Calculated properties

crystal  space group  system  theory  remark  result
gallium zinc oxide (amorphous, 2 Ga per 1 Zn)  -  O atom (bonded to 2 Ga and 1 Zn at 1.83 to 1.95 Å) (the 3rd highest in coupling of 4 such), no defects, quench #6  HSE06 on r2SCAN geometries  such values missed their lab check; a learned potential made the glass  C_Q (e²qQ/h) of ¹⁷O 5.45 MHz
gallium zinc oxide (amorphous, 5 Ga per 1 Zn)  -  Ga atom (with a share of the trapped electrons; neighbours O at 1.90, 1.91, 1.97 and 2.34 Å; nearest metal Ga at 2.65 Å; 1.53 Å from the defect) at an O vacancy (charge 0; the missing O was bonded to 3 Ga; nearest metals Ga at 1.5 Å, Ga at 1.6 Å, Ga at 2.2 Å, Ga at 3.1 Å and Zn at 3.5 Å)  HSE06 on r2SCAN geometries  such values missed their lab check; a learned potential made the glass  NQCC C_Q for Ga-71 20.4 MHz; quadrupole asymmetry parameter η 0.56
bixbyite In2O3  Ia-3  Mn on In's site, C2-symmetric In site, charge +2, 2 unpaired electrons, no free-carrier scattering, 1e20 defects/cm³  PBEsol (partly with r2SCAN force constants) + T-matrix and Boltzmann transport  the same calculation in r2SCAN missed its lab check on dopants that give free carriers; the defect's scattering is probably a little low; leaves out scattering by the defect's spin or reorientation  lattice thermal conductivity κL at 300 K including only the force-constant perturbation of the defect 11.1 W/m·K
amorphous multicomponent oxide with In, Ga and Zn cations in a mole ratio of 3:2:1  -  In atom (bonded to 6 O; 2.76 Å from the defect) at an O vacancy (charge +2; the missing O was bonded to 1 In, 2 Ga and 1 Zn; nearest metals Zn at 2.4 Å, Ga at 2.5 Å, In at 2.8 Å, Ga at 2.9 Å and Ga at 3.5 Å)  HSE06 on r2SCAN geometries  such values missed their lab check, which had only other elements; a learned potential made the glass  QCC C_Q for In-115 282 MHz